crystal; system; theory; remark; adsorption energy (negative if bound) [eV]
HCOOH adsorbed on bare α-quartz SiO2(0001), closed by siloxane bridges; coverage 0.70 per nm², intact; HSE06-D3//r2SCAN+rVV10; not checked against measurements; -0.33